First-principles data

[r2SCAN] SrGeCO [P3m1]: near-Fermi-level density of states (DOS, window half-width ≈ 0.2 eV) = 0.934 states/eV per atom, ⟨v_F⟩ = 2.022 10⁵ m/s